First-principles data

We ran RPBE on cubic TaW2Nb (F-43m) and found that its mean density of states in a window of roughly ±0.2 eV centred on EF is 0.665 states/eV per atom and its average electron speed at the Fermi level is 7.059 10⁵ m/s.
When MnP-type PtGe (Pnma) (-3.6% (001) biaxial strain) is calculated with LDA, the mean density of states in a window of roughly ±0.2 eV centred on EF is 0.272 states/eV per atom.
We ran LDA on tetragonal Be3MnCoZn3 (P-4m2) and found that its mean density of states in a window of roughly ±0.2 eV centred on EF is 0.498 states/eV per atom, its spin polarization near EF is 12.46 % and its maximum atom-resolved spin moment is 1.607 Bohr magnetons.
We ran r²SCAN on hcp Ta (P63/mmc) and found that its mean density of states in a window of roughly ±0.2 eV centred on EF is 1.210 states/eV per atom and its average electron speed at the Fermi level is 5.066 10⁵ m/s.
When tetragonal CuCoAl2 (I4/mmm) is calculated with MS2, the mean density of states in a window of roughly ±0.2 eV centred on EF is 0.477 states/eV per atom.
We ran r²SCAN on trigonal AlBNP (P3m1) and found that its mean density of states in a window of roughly ±0.2 eV centred on EF is 0.130 states/eV per atom.
We ran SCAN on trigonal NbWMo (P3m1) (-3% (0001) biaxial strain, out-of-plane dimension fixed) (remark: doubtful: the average over energy may be far from the value at the Fermi level itself, and can even change the other way) and found that its mean density of states in a window of roughly ±0.2 eV centred on EF is 0.446 states/eV per atom.
When BaAl4 (I4/mmm) (+1.5% biaxial strain in the (001) plane) is calculated with PBE, the mean density of states in a window of roughly ±0.2 eV centred on EF is 0.295 states/eV per atom.
We ran revPBE on hexagonal Ti2V (P-6m2) and found that its mean density of states in a window of roughly ±0.2 eV centred on EF is 1.403 states/eV per atom and its average electron speed at the Fermi level is 2.142 10⁵ m/s.
When YGa3Te4 (I422) is calculated with r²SCAN, the mean density of states in a window of roughly ±0.2 eV centred on EF is 0.341 states/eV per atom.
We ran LDA (VWN) on rhombohedral Ni3S2 (+1.5% (0001) biaxial strain) and found that its mean density of states in a window of roughly ±0.2 eV centred on EF is 0.424 states/eV per atom.
When tetragonal RhPtAl2 (P4/mmm) (in the RhNiAl2 lattice) is calculated with PBE, the mean density of states in a window of roughly ±0.2 eV centred on EF is 0.520 states/eV per atom, the average electron speed at the Fermi level is 4.863 10⁵ m/s, the free-carrier plasma energy averaged over all directions is 6.331 eV, the ab-plane unscreened plasma frequency is 6.481 eV, the free-carrier plasma energy in the c direction is 6.020 eV and the directionally averaged resistivity–mean free path product is 8.318 10⁻¹⁶ Ω m².